Computed values

compound; space group; system; method; remark; mean Fermi velocity [10⁵ m/s]
L10 AuCu; P4/mmm; under uniaxial strain of +1.6% in the [110] direction, other dimensions fixed; PBEsol; doubtful; 9.237